## Mo3CrN4 (space group P2/m), ε_biax = +3% in the (001) plane
DFT-PBEsol results
remark: doubtful
first-shell Mo bond distance (max.): 2.208 angstrom
relative change in the (001) interplanar spacing: -1.584 %

## Nb3Mo3AgAl (space group Pmm2), under uniaxial strain of +2.4% in the [010] direction
DFT-r2SCAN results
first-shell Mo bond distance (max.): 3.165 angstrom
average lateral strain: -0.583 %

## WMo (space group Cmmm)
DFT-PBE results
first-shell Mo bond distance (max.): 2.749 angstrom

## MoGeSi (space group Cmcm)
DFT-PBE results
first-shell Mo bond distance (max.): 2.752 angstrom

## B19 MoIr (space group Pmma), +2% uniaxial strain along [010]
DFT-r2SCAN results
first-shell Mo bond distance (max.): 2.817 angstrom
average lateral strain: -0.436 %

## Ti3MoSi2C6 (space group C2), ε_biax = -2% in the (001) plane
DFT-r2SCAN results
first-shell Mo bond distance (max.): 2.003 angstrom
relative change in the (001) interplanar spacing: 2.385 %

## TiMoSi4 (space group Amm2), ε_biax = +1.2% in the (100) plane
DFT-PBEsol results
first-shell Mo bond distance (max.): 2.953 angstrom
relative change in the (100) interplanar spacing: -1.215 %

## NbWMoS6 (space group Cm), ε_biax = +1.5% in the (010) plane
r2SCAN+D3(BJ) results
first-shell Mo bond distance (max.): 2.416 angstrom
relative change in the (010) interplanar spacing: -0.395 %

## WMoO6 (space group Pm), ε_biax = +3.6% in the (001) plane
rev-vdW-DF2 results
first-shell Mo bond distance (max.): 2.247 angstrom
relative change in the (001) interplanar spacing: -4.795 %

## W3MoSe4Te4 (space group Pmm2), ε_biax = +3% in the (010) plane
PBE+D3(BJ) results
first-shell Mo bond distance (max.): 2.739 angstrom
relative change in the (010) interplanar spacing: -1.383 %

## Mo3ReS8 (space group Imm2), -1% biaxial strain in the (010) plane
r2SCAN+D3(BJ) results
first-shell Mo bond distance (max.): 2.436 angstrom
relative change in the (010) interplanar spacing: 0.555 %

## Mo3ReS4Se4 (space group Pm), -2.4% biaxial strain in the (001) plane
r2SCAN+D3(BJ) results
first-shell Mo bond distance (max.): 2.558 angstrom
relative change in the (001) interplanar spacing: 1.313 %

## alpha-MoO3, under uniaxial strain of +2% in the [100] direction
rev-vdW-DF2 results
first-shell Mo bond distance (max.): 1.945 angstrom
average lateral strain: -0.169 %

## MoFe (space group Cmme), under uniaxial strain of -1% in the [100] direction
DFT-PBEsol results
first-shell Mo bond distance (max.): 3.098 angstrom
average lateral strain: 0.383 %

## TaNbMo2P4 (space group Imm2), ε_biax = +1.6% in the (100) plane
DFT-PBE results
first-shell Mo bond distance (max.): 2.499 angstrom
relative change in the (100) interplanar spacing: -1.330 %

## Hf2Mo2CN (space group Cmmm), ε_biax = +1% in the (010) plane
DFT-PBEsol results
first-shell Mo bond distance (max.): 2.114 angstrom
relative change in the (010) interplanar spacing: -0.884 %